Calculated properties

With LAK, we obtain for Si on Ti's site in a stack of amorphous HfO2 between TiN(001) electrodes with 5.2 more O per nm² (0.9 Å from the electrode's outer plane at interface 1, at a site bonded to 5 N + 1 O, 8.6×10¹³ per cm²) (remark: one site in one model; the defect moves or rebonds away from this site; includes another atom's leaving its site; not checked against measurements) a formation energy at the electrode's Fermi level (against Si and hcp Ti) of 1.18 eV.